Crystal  System  Method  Remark  A_iso(177Hf) of the atom with the highest spin population, q = +2 [MHz]
oxygen-vacancy–hydrogen complex near the interface of m-HfO2(001) grown on a-SiO2  at a depth of 0.2 Å in monoclinic HfO2 from interface 1  HSE06 hybrid DFT  one site in one model; the passivant doesn't stay bonded at the defect; its depth differs with its charge; this method missed its lab check  -17.2